Mn2ZnC, film with its surfaces parallel to the (11-20) planes, thickness ≈ 8 Å, indices referred to the ordered cell, Fe substituted for the outermost Mn by GGA-PBEsol => density of states within about 0.2 eV of the Fermi level 0.752 states/eV per atom, spin polarisation near the Fermi level -29.42 %, largest spin moment on one atom 1.862 μB
Fe5GaAl4(110) slab (P4/mmm, No. 123), film 4.0 angstroms in thickness by r²SCAN => density of states within about 0.2 eV of the Fermi level 0.469 states/eV per atom, spin polarisation near the Fermi level 9.36 %, largest spin moment on one atom 2.817 μB
Ba2AuCu(11-20) slab (R3m, No. 160), film 4.5 angstroms in thickness by r²SCAN => density of states within about 0.2 eV of the Fermi level 0.483 states/eV per atom
ThNiSi (I41md), (110) surface, 7.1 Å film by r2SCAN+rVV10 => density of states within about 0.2 eV of the Fermi level 0.855 states/eV per atom